Calculated properties

Crystal  Space group  Case  Theory  Remark  Work function [eV]
Sn2InPd8  Immm, no. 71  (001) slab, 12.1 Å film  hybrid DFT (HSE06)  -  4.7
W2TaTi  F-43m, no. 216  (110) slab, 9.0 Å film  hybrid DFT (HSE06)  -  4.8
CaMgGa2  Fm-3m  (110) surface, 12.2 Å film  hybrid DFT (HSE06)  doubtful  3.6
Pd2ZrBaSb2  P-3m1, no. 164  (11-20) slab, 6.8 Å film  WC  -  3.3